Calculated properties

| formula | space group | case | method | result |
|---|---|---|---|---|
| alpha-quartz SiO2 | P3221 | Mg on Si's site next to Zr on Si's site, charge -2, atom: Zr with 4 O at 1.84 to 2.00 Å, part of the defect | DFT (r2SCAN) | ground-state Bader charge of Zr 2.55 e |
| baddeleyite (zirconium oxide) | - | Tc on the Zr site, charge state +3 | DFT (r2SCAN) | avg. Bader charge (4 Zr sites, 3.5 Å from defect center) 2.67 e; avg. Bader charge (2 Zr sites, 3.6 Å from defect center) 2.67 e; atoms-in-molecules (AIM) charge of one oxygen atom 3.7 Å from the defect's center -1.29 e; atoms-in-molecules (AIM) charge of one zirconium atom 4.0 Å from the defect's center 2.67 e; atoms-in-molecules (AIM) charge of one oxygen atom 4.4 Å from the defect's center -1.35 e |